Simulation summary

Q: What does r²SCAN give for Co2Mg (space group Fd-3m, No. 227)?
A: The E_form is 0.02 eV per atom.

Q: What does r²SCAN give for TmCuO2 (space group P3m1)?
A: The E_form is -2.46 eV per atom.